Computed values

When a manganese substitutional on copper (site 2 of 4) in Cu$_{3}$In$_{2}$GaSe$_{6}$ (#5) (1-in-6 replacement) is calculated with LDA (remark: doubtful: it includes the strain energy of another functional's geometry), the substitution energy is 1.5 eV.
When an iridium substitutional on magnesium in ilmenite magnesium titanium trioxide (1-in-8 replacement) is calculated with PBEsol, the substitution energy is 6.9 eV.
When Zn substituting for Ge (6-fold site) in Ca3Mg4Ge4 (C2/m) (1 in 12) is calculated with HSE06, the substitution energy is 1.5 eV.
We ran HSE06 on Sn substituting for Pd in PdIn (Pm-3m) (1 in 16) (remark: doubtful: it includes the strain energy of another functional's geometry) and found that its substitution energy is 2.7 eV.